Calculated properties

* L21 Cu2InTm: r2SCAN meta-GGA mean net atomic charge of Tm from Bader analysis 1.49 e, mean net atomic charge of Cu from Bader analysis -0.64 e, mean net atomic charge of In from Bader analysis -0.20 e
* YRh2Zn3 intermetallic (P6/mmm, #191): r2SCAN meta-GGA minimum rhodium–zinc bond distance d_min 2.57 Å, minimum yttrium–rhodium bond distance d_min 3.03 Å
* C13H17N3OS (P-1, #2): r2SCAN+rVV10 hole effective mass m_h* at 2° from [010] 1.7 mₑ, out-of-plane hole effective mass (⊥ ab) 29 mₑ
* lithium lanthanum indium oxide (Li2LaInO4) (I-42m, #121): r2SCAN meta-GGA heat of formation -2.4 eV per atom
* SrCa2PN (P4/mmm): r2SCAN meta-GGA B/G 1.22, longitudinal wave speed c_L 6.47 km s⁻¹, shear-wave speed c_s 4.06 km s⁻¹, mean acoustic wave velocity 4.47 km s⁻¹, Debye temperature θ_D 471 K, minimum lattice thermal conductivity 1.0 W/(m·K)
* calcium iridium zinc boride (CaIr2Zn2B) (P4/mmm, #123): r2SCAN meta-GGA reflectance at a wavelength of 450 nm 40 %, reflectance at a wavelength of 550 nm 38 %, reflectance at a wavelength of 633 nm 43 %, reflectance at a wavelength of 650 nm 46 %
* lutetium nickel manganese oxide (Lu2NiMnO6) (P2_1/c, #14): r2SCAN+U volume per atom 11 Å^3/atom
* cesium calcium protactinium sulfide (Cs2CaPaS4) (P2/m, #10): r2SCAN+rVV10 magnetic moment 0.0 Bohr magnetons per atom
* Ag2Co2F7 (I41/amd): r2SCAN+U minimum cobalt–fluorine bond distance d_min 1.99 Å, minimum silver–fluorine bond distance d_min 2.26 Å
* Y2AgCuO4 (P-6m2): HSE06 hybrid DFT computed lowest direct bandgap 3.85 eV, computed band gap in the presence of spin-orbit coupling 3.39 eV
* AgZn6In intermetallic (Pmm2, #25): r2SCAN meta-GGA imaginary dielectric function ε_2 (interband only) at 3 eV 8.8, imaginary dielectric function ε_2 (interband only) at 5 eV 1.5
* cesium nickel iron sulfide (Cs2NiFeS4) (Fddd, #70): r2SCAN+rVV10 VB1–VB2 splitting in the spin channel of the VBM 0.00 eV
* PtCu2Zn6 intermetallic (P-3m1, #164): r2SCAN meta-GGA abs. cross section per particle volume (small sphere in water, 400–700 nm) 15 μm²/μm³, abs. cross section per particle volume (small sphere in water, 700–1350 nm) 2.8 μm²/μm³
* lithium nickel palladium oxide (LiNiPdO4) (Imma, #74): r2SCAN+U fully spin-polarised energy range at the top of the valence band 0.46 eV, opposite-spin conduction band edge above the CBM 0.92 eV
* Ge5F12 (P21/c): r2SCAN+rVV10 shifted to the HSE06 gap refractive index in the long-wavelength limit 1.67, ε_inf 2.78, RI at 589 nm 1.69, birefringence in the long-wavelength limit 0.008, double refraction for 589 nm light 0.009, Abbe no. 36
* BaAg5Ga2 intermetallic (Immm, #71): r2SCAN meta-GGA minimum silver–gallium bond distance d_min 2.61 Å, minimum barium–gallium bond distance d_min 3.41 Å